DFT results

The band of the antisymmetric C-H stretch of CH3 bonded to Si (6 modes per cell) at the reacting site before the step O-SiMe3* + ZrCl4 → O-ZrCl3* + SiMe3Cl (earlier: SiMe3(NMe2) binds at O-H and loses NMe2 as HNMe2) on hydroxylated (101) face of α-cristobalite SiO2 with 4.9 OH nm⁻² present as single silanols (slab model with a cell area of 1.6 nm²) was studied in r²SCAN+rVV10 (remark: such values missed their lab check in r2SCAN+rVV10), where its harmonic wave number of the lowest-energy mode in the band equals 3089 1/cm, its highest harmonic normal-mode frequency within the band equals 3098 1/cm, its harmonic frequency ω seen with the IR field perpendicular to the surface plane equals 3097 1/cm and its harmonic wavenumber for an electric field parallel to the surface equals 3091 1/cm. Within r²SCAN+rVV10, the band of the symmetric C-H stretch of CH3 bonded to N (6 modes per cell) at the reacting site after the step C-H* + Hf(NMe2)4 → C-Hf(NMe2)3* + HNMe2 on H-terminated diamond(111) (one H per surface C atom) (slab model with a cell area of 0.9 nm²) (remark: the product may have lower forms) is found to have a harmonic wave number of the lowest-energy mode in the band of 2919 1/cm, a highest harmonic normal-mode frequency within the band of 2930 1/cm, a harmonic frequency ω seen with the IR field perpendicular to the surface plane of 2930 1/cm and a harmonic wavenumber for an electric field parallel to the surface of 2922 1/cm.